Calculated properties

| Crystal | Case | Method | Remark | Log10 of the uptake rate on NH-covered TiN over that on SiOCH (150 °C) | Log10 of the uptake rate on NH-covered TiN over that on SiOCH (250 °C) | Log10 of the uptake rate on NH-covered TiN over that on SiOCH (350 °C) |
|---|---|---|---|---|---|---|
| TiN(111), with a full layer of NH in the places of the next N versus methylated amorphous SiO2 (a model of SiOCH), with 2.8 Si-CH3 and 1.4 OH per nm² | initial uptake of bis(ethylcyclopentadienyl)ruthenium after the inhibitor (dimethylamino)trimethylsilane (100 Pa; a full layer wherever it stays), precursor at 10 Pa | transition-state theory on rev-vdW-DF2//r2SCAN+rVV10 (no better than guessing on published processes) | this method missed its lab check on sticking probabilities; first steps on ideal surfaces, not a film's selectivity; one patch of a glass that a learned potential made; the slab may have a lower form; this approach missed its lab check on selectivity; uptake on NH-covered TiN may be too low | -1.1 | -1.7 | -1.8 |